β-Si₃N₄(0001) with respective NH₂ and NH surface densities of 6.0 and 6.0 nm⁻², reaction N-SiH2(NH2)* + NH3 → N-SiH(NH2)2* + H2 (co-reactant's ligand exchange; following N-H* + SiH2(NEt2)2 → N-SiH2(NEt2)* + HNEt2 and then N-SiH2(NEt2)* + NH3 → N-SiH2(NH2)* + HNEt2; the grafted Si is bonded to one NH of the surface), lateral cell size 1.50 nm²; r2SCAN+rVV10 (remark: this method missed its lab check on barriers); activation energy from the adsorbed state: 1.46 eV; transition state energy ETS referenced to the non-interacting reactants: 1.02 eV; E(TS) − E(adsorbed products): 1.61 eV
amorphous InGaZnO_x (In/Ga/Zn molar ratio 1/1/2), Zn atom (bonded to 4 O at 1.98 to 2.18 Å), defect-free, melt-quenched sample 8; HSE06 on r2SCAN geometries (remark: such values missed their lab check; a learned potential made the glass); C_Q(⁶⁷Zn): 18.4 MHz
protonolysis reaction NbCl₅(g) + HBr(g) → NbBrCl₄(g) + HCl(g); transition-state theory with Eckart tunneling on r2SCAN-D4//ωB97X-D3(BJ) (remark: the same calculation in ωB97M-V missed its lab check on rates); log10 k_HPL at 100 °C (k in cm³/molecule/s): -14.8; log10 k_HPL at 200 °C (k in cm³/molecule/s): -14.4; log10 k_HPL at 300 °C (k in cm³/molecule/s): -14.1; log10 k_HPL at 400 °C (k in cm³/molecule/s): -13.9
WSe2, recoiling W atom, 2H polytype, bonded to 6 Se, 150-atom cell at 0 K, at r2SCAN+rVV10's lattice, kicked along [-0.32 1 -0.68 -0.47], 16° from pointing at a bonded neighbour, on a line that passes 0.7 Å from the Se atom 2.4 Å ahead, one trajectory after a recoil of 29.7 eV; HSE06 on r2SCAN geometries (remark: not checked against measurements); highest potential energy of any trajectory frame, referenced to the ideal crystal: 23.71 eV
reaction Rh(C2H4)2(Cp)* → Rh(cyclo[CCHCHCHCH])(C2H4)2* + H* on Rh(211); harmonic transition-state theory on rev-vdW-DF2 (remark: this method missed its lab check on barriers; an adsorbate's ring lies on the surface, and has nearly left its metal; the barrier may be far too high, as the path may not begin at the reactant's lowest pose; only an estimate, as no saddle converged); decadic logarithm of the forward rate coefficient in s⁻¹ at 200 °C: 10.7; decadic logarithm of the forward rate coefficient in s⁻¹ at 300 °C: 11.3; decadic logarithm of the forward rate coefficient in s⁻¹ at 400 °C: 11.7; 300 °C reverse rate constant per site at unit coverages, log10(k/s⁻¹): -2.8
ordered Hf₀.₅Zr₀.₅O₂ in #7, Zr-site Al next to Hf-site W, polar orthorhombic phase, Hf and Zr in alternate (001) planes, charge -1, spin 1, about C1 symmetry, nucleus: W with 7 O at 2.02 to 2.27 Å, part of the defect and with the most spin; r2SCAN on HSE06 geometries; net unpaired spin inside the atomic Voronoi polyhedron: 1.477 electrons
clean GaAs(110) under −1.5% biaxial strain, reaction Ga(CH3)3(g) → Ga(CH3)2* + CH3* (dissociative adsorption; Ga(CH3)2 goes to the As atom and CH3 to the Ga atom) at two bonded surface atoms (bare Ga and bare As), lateral cell area of 1.31 nm²; HSE06-D3(BJ)//r2SCAN+rVV10 (remark: not checked against measurements); ΔE_ads before reaction (negative if bound): -1.14 eV; energy of reaction, from isolated reactants to product: -1.60 eV
sodium and yttrium co-doped ZnO, hexagonal BN-like polymorph with planarity enforced, 16.7% and 16.7% of cation sites respectively, 0 GPa, Zn₃₂Na₈Y₈O₄₈ quasirandom supercell, single configuration; DFT (LDA) (remark: not checked against measurements); a: 3.507 angstrom; unit-cell edge c: 4.490 angstrom
MgF₂ surface with (110) orientation, reaction Mg* + 2 F* + N2H4(g) → Mg vacancy + MgF2(N2H4)(g) at a top Mg atom (originally bonded to 5 F), A = 1.58 nm² per surface cell; r2SCAN+rVV10 (remark: not checked against measurements); net reaction energy per atom removed: 4.80 eV
amorphous InGaZnO_x (In/Ga/Zn molar ratio 2/1/1), O atom (bonded to 2 In and 1 Ga; 2.51 Å from the defect) at an O vacancy holding one H (charge -1; as H on metal; the missing O was bonded to 1 In, 1 Ga and 1 Zn; nearest metals Ga at 1.5 Å, In at 1.9 Å, Zn at 2.4 Å, Ga at 3.4 Å and Ga at 3.6 Å); HSE06 on r2SCAN geometries (remark: such values missed their lab check; a learned potential made the glass; it may ionize in a larger cell; metals trap two of the electrons, and in HSE06 such forms are almost never as stable as charge +1); NQCC C_Q for ¹⁷O: 2.74 MHz
a single Ni adatom at a close-packed step of W(110); transition-state theory on PBEsol with r2SCAN+rVV10's prefactor (remark: the same calculation in r2SCAN+rVV10 missed its lab check on barriers); step-down hop rate per path at 25 °C: 0.0060 s⁻¹; step-down hop rate per path at 100 °C: 4.8 s⁻¹; step-down hop rate per path at 250 °C: 9600 s⁻¹; step-down hop rate per path at 400 °C: 650000 s⁻¹
amorphous In-Ga mixed oxide with a molar In-to-Ga ratio of 1:5, O atom (bonded to 3 Ga; 3.60 Å from the defect) at an O vacancy holding two H (charge 0; as two H on metals; the missing O was bonded to 1 In and 2 Ga; nearest metals Ga at 2.0 Å, In at 2.0 Å, Ga at 2.4 Å, Ga at 3.0 Å and Ga at 3.2 Å); HSE06 on r2SCAN geometries (remark: such values missed their lab check; a learned potential made the glass); NQCC C_Q for ¹⁷O: 5.78 MHz